First-principles data

## NaCuCdF6 in P-31c
r2SCAN shifted to the HSE06 gap results
ordinary refractive index at 589 nm: 1.62
refractive index along the c axis at 589 nm: 1.57

## monoclinic Pb3(PO4)2 in C2/c
r2SCAN+rVV10 shifted to the HSE06 gap results
index of refraction at 31° to the a-axis for a wavelength of 589 nm: 2.05
refractive index for 589 nm light polarised parallel to the b-axis: 2.07
n at 589 nm along the indicatrix axis 19° from the crystallographic c axis: 2.08
measured: refractive index 1.9702 (single crystal, at 589 nm, in the basal plane)